Crystal & Space group & Method & Intrinsic London penetration depth from r²SCAN, with any correction for spin-orbit coupling [nm] & Coherence length ξ of the defect-free superconductor from r2SCAN, with any correction for spin-orbit interaction [nm] & λ⟨ω²⟩ (r2SCAN, with any SOC correction) [meV²] & r2SCAN logarithmically averaged phonon energy ħω_log, with the spin-orbit coupling correction if any [meV] \\
\hline
BaPd2In3 & Cmcm & r2SCAN & 68 & 576 & 59 & 8.7 \\
BaPdCd2 & Cmcm & r2SCAN & 59 & 3679 & 37 & 8.3 \\